ScMn2In4 in I4/mmm / MS-B86bl / density of states within about 0.2 eV of the Fermi level 0.672 states/eV per atom / spin polarisation near the Fermi level -18.61 % / largest spin moment on one atom 3.664 μB
Nb2C in P-3m1, strained +1.2% in shear between [1-100] and [11-20] / r2SCAN+rVV10 / density of states within about 0.2 eV of the Fermi level 0.334 states/eV per atom / mean Fermi velocity 3.282 10⁵ m/s
VMnIrRh in Pmmm / v2-sregTM (remark: doubtful) / density of states within about 0.2 eV of the Fermi level 0.808 states/eV per atom / mean Fermi velocity 4.131 10⁵ m/s / spin polarisation near the Fermi level -38.37 % / largest spin moment on one atom 2.432 μB
ThBi in R-3m, +2% uniaxial strain along [0001] / HSE / density of states within about 0.2 eV of the Fermi level 0.732 states/eV per atom / mean Fermi velocity 7.703 10⁵ m/s
RuCu4Ag4 in I4/mmm / SOGGA11 / density of states within about 0.2 eV of the Fermi level 0.742 states/eV per atom / spin polarisation near the Fermi level -8.69 % / largest spin moment on one atom 0.216 μB
Zr6AlSnC2 in Fm-3m / r2SCAN+rVV10 / density of states within about 0.2 eV of the Fermi level 0.562 states/eV per atom
Ta4VFe in C2/m / HSE / density of states within about 0.2 eV of the Fermi level 0.617 states/eV per atom / spin polarisation near the Fermi level -45.50 % / largest spin moment on one atom 2.499 μB
NiCu2Al3 in P4/mmm / GGA-PBEsol / density of states within about 0.2 eV of the Fermi level 0.213 states/eV per atom
TiFe2Ga in Fm-3m / LDA (VWN) / density of states within about 0.2 eV of the Fermi level 0.946 states/eV per atom / mean Fermi velocity 1.796 10⁵ m/s / spin polarisation near the Fermi level -79.27 % / largest spin moment on one atom 0.601 μB
ZrTa5Si4 in P4/m / GGA-PBEsol / density of states within about 0.2 eV of the Fermi level 0.513 states/eV per atom
Co3Pt2Al3 in R-3m / r2SCAN+rVV10 / density of states within about 0.2 eV of the Fermi level 0.489 states/eV per atom / spin polarisation near the Fermi level -42.90 % / largest spin moment on one atom 1.938 μB
Pd2Ge3 in P63/mmc / r²SCAN / density of states within about 0.2 eV of the Fermi level 0.337 states/eV per atom
Nb2TiSiC4 in P3m1 / HSEsol+SOC / density of states within about 0.2 eV of the Fermi level 0.309 states/eV per atom
Co3Pd2Pt3 in P3m1 / HSE / density of states within about 0.2 eV of the Fermi level 0.509 states/eV per atom / spin polarisation near the Fermi level -48.11 % / largest spin moment on one atom 2.343 μB
CuTi4Al5 in P4/mmm, +0.75% shear strain between [001] and [110] / optB88-vdW / density of states within about 0.2 eV of the Fermi level 0.734 states/eV per atom
Co5Al in P4/mmm, with the lattice vectors of Pt5Al / BEEF-vdW / density of states within about 0.2 eV of the Fermi level 1.366 states/eV per atom / spin polarisation near the Fermi level -74.97 % / largest spin moment on one atom 1.903 μB
HfPdNiAl in F-43m / rSCAN / density of states within about 0.2 eV of the Fermi level 0.617 states/eV per atom / mean Fermi velocity 4.381 10⁵ m/s / energy relative to the P-3m1 structure 38.19 meV/atom
In2Cu3SnSb3 in Cm / vdW-DF-cx / density of states within about 0.2 eV of the Fermi level 0.458 states/eV per atom
InGa2TiP4 in P-42m, on the lattice of InGa2AlP4 / r²SCAN / density of states within about 0.2 eV of the Fermi level 0.242 states/eV per atom / spin polarisation near the Fermi level 93.27 % / largest spin moment on one atom 0.758 μB
BaAs in P63/mmc / HSE / density of states within about 0.2 eV of the Fermi level 0.231 states/eV per atom / mean Fermi velocity 7.431 10⁵ m/s
Sc6N in P-31m / TASK / density of states within about 0.2 eV of the Fermi level 1.446 states/eV per atom
U3Si in I4/mcm / HSE (remark: doubtful: the average over energy may be far from the value at the Fermi level itself, and can even change the other way) / density of states within about 0.2 eV of the Fermi level 1.009 states/eV per atom
ZrNiSi3 in Cmmm / GGA-PBEsol / density of states within about 0.2 eV of the Fermi level 0.211 states/eV per atom
A15 V3Co / DFT-LDA / density of states within about 0.2 eV of the Fermi level 0.808 states/eV per atom
Ca2AuCu4As3 in P-4m2, biaxial ε∥ = +1.2%, (001) plane / v2-sregTM / density of states within about 0.2 eV of the Fermi level 0.329 states/eV per atom
TaNi2 in Fd-3m / vdW-DF-cx / density of states within about 0.2 eV of the Fermi level 1.408 states/eV per atom
GeSe in P63/mmc, at a pressure of 1 GPa / GGA-PBEsol / density of states within about 0.2 eV of the Fermi level 0.173 states/eV per atom / mean Fermi velocity 7.085 10⁵ m/s
Pd2InPb3 in Fmm2 / optPBE-vdW / density of states within about 0.2 eV of the Fermi level 0.438 states/eV per atom
CoSn2 in I4/mcm, biaxial ε∥ = -0.8%, (100) plane / WC / density of states within about 0.2 eV of the Fermi level 0.498 states/eV per atom
ScRhSnAl4 in P4/mmm, with the lattice vectors of ScRhGaAl4 / HSE / density of states within about 0.2 eV of the Fermi level 0.240 states/eV per atom / shear modulus (Hill average) 66.39 GPa / Young's modulus (Hill average) 171.1 GPa / elastic constant C11 260.0 GPa / elastic constant C12 64.54 GPa / elastic constant C13 76.69 GPa
LuAgP2 in P4/nmm, with the lattice vectors of LuCuP2 / HISS / density of states within about 0.2 eV of the Fermi level 0.144 states/eV per atom
TiPt2SSe5 in P3m1, biaxial ε∥ = +1%, (0001) plane / v2-sregTM / density of states within about 0.2 eV of the Fermi level 0.178 states/eV per atom